Calculated properties

CaAuBi2 (P4/nmm), (101) surface, 12.6 Å film by r2SCAN+SOC → density of states within about 0.2 eV of the Fermi level 0.378 states/eV per atom
Al₂SeSTe (Cc) by MS0 (remark: doubtful) → hole mass (harmonic mean over directions) 1.795 m_e
YPdNiIn (110) surface (F4̄3m), film 4.6 angstroms in thickness by r2SCAN+rVV10 → density of states within about 0.2 eV of the Fermi level 0.532 states/eV per atom
MnCo₃Ga₂ (Cmmm) by DFT-r2SCAN (remark: doubtful; without LO-TO splitting) → top optical phonon 295 cm-1
Sb₆S₄Te₅, neutral vacant Sb site (site 5 of 6) in a sheet, 30 atoms per supercell, pure elements as reference by SevenNet-l3i5 (machine-learned potential) → defect formation energy 0.80 eV
K₂TlBr₃ (001) surface (Immm), film 13.9 angstroms in thickness by DFT-HSE06 → computed band gap 4.36 eV
CaPd₂Ag₄ (I4/mmm), neutral antisite Pd on the Ag sublattice, supercell of 28 atoms by optB88-vdW → density of states within about 0.4 eV of the Fermi level 0.365 states/eV per atom
MgAl₂Se₄ (I4̄2m), Sb substitutional on Se, 1/20 substitution by DFT-PBEsol → net spin moment of the cell 1 μB, largest spin moment on one atom 0.296 μB